Calculated properties

[r2SCAN meta-GGA] cubic SiC (F-43m, no. 216), substitutional Ga on the Si site at a perfect screw dislocation, Burgers vector 1/2⟨110⟩, line along ⟨110⟩, core structure: glide set, reconstructed with a double period, one defect per 12.3 Å of line (remark: this method missed its lab check in Si): segregation energy to the dislocation with E_F at VBM + 0.28 eV, sign chosen so that positive means attraction = 1.35 eV, segregation energy to the dislocation with E_F at VBM + 1.72 eV, sign chosen so that positive means attraction = 0.57 eV
[r2SCAN on PBEsol geometries] cubic Ta (Im-3m, no. 229), substitutional Al (Ta site) at the 1/2⟨111⟩ dislocation of screw character, slip vector 1/2⟨111⟩, line sense along ⟨111⟩, one defect per 8.5 Å of dislocation length (remark: this method missed its lab check): dislocation binding energy E_b (E_b > 0 means attraction) = 0.27 eV
[dielectric-dependent r2SCAN hybrid on r2SCAN geometries] cubic GaAs (F-43m, no. 216), substitutional Bi on the As site at the Ga-core 30° Shockley partial, Burgers vector 1/6⟨112⟩, line along ⟨110⟩, glide plane (111), core structure: glide set, with its core atoms paired along the line, one defect per 16.0 Å of line (remark: the same calculation in r2SCAN missed its lab check in Si): E_b to the dislocation (q = 0, E_b > 0 attractive) = 0.36 eV
[RPBE on PBEsol geometries] Au (Fm-3m), S on Au's site at the 1/2⟨110⟩ 60° dislocation, Burgers vector 1/2⟨110⟩, line along ⟨110⟩, glide plane (111), one defect per 8.7 Å of line (remark: the same calculation in r2SCAN missed its lab check in other metals): dislocation binding energy E_b (E_b > 0 means attraction) = 0.29 eV
[HSE06 on r2SCAN geometries] C (Fd-3m), interstitial He at the Lomer edge dislocation, Burgers vector 1/2⟨110⟩, line along ⟨110⟩, glide plane (001), core structure: 5/7 ring, one defect per 10.1 Å of line (remark: the same calculation in r2SCAN missed its lab check in Si; the crystal between the cell's cores is strongly sheared): E_b to the dislocation (q = 0, E_b > 0 attractive) = 3.42 eV
[dielectric-dependent r2SCAN hybrid on r2SCAN geometries] cubic Ge (Fd-3m, no. 227), W_Ge at the 30° Shockley partial, Burgers vector 1/6⟨112⟩, line along ⟨110⟩, glide plane (111), core structure: glide set, with its core atoms paired along the line, one defect per 16.1 Å of line (remark: the same calculation in r2SCAN missed its lab check in Si; an electronic state is unsure): E_b to the dislocation (q = 0, E_b > 0 attractive) = 0.26 eV
[HSE06 on r2SCAN geometries] Si (Fd-3m), As on Si's site at the Frank partial of vacancy type, Burgers vector 1/3⟨111⟩, line along ⟨110⟩, fault plane (111), core structure: 5/7 ring, with every atom fourfold, one defect per 15.4 Å of line (remark: the same calculation in r2SCAN missed its lab check): segregation energy to the dislocation with E_F at VBM + 0.17 eV, sign chosen so that positive means attraction = 0.36 eV, segregation energy to the dislocation with E_F at VBM + 0.92 eV, sign chosen so that positive means attraction = 0.36 eV
[r2SCAN on PBEsol geometries] cubic Pt (Fm-3m, no. 225), indium replacing platinum at the 60-degree (1/2)⟨110⟩ dislocation, slip vector 1/2⟨110⟩ on (111), line sense along ⟨110⟩, one defect per 8.3 Å of dislocation length (remark: this method missed its lab check in other metals): dislocation binding energy E_b (E_b > 0 means attraction) = 0.39 eV